compound & symmetry & functional & softest optical mode frequency at q = 0 (negative if unstable) [cm^-1] \\
\hline
Bi2N & I41/amd & GGA-PBEsol & -155.0 \\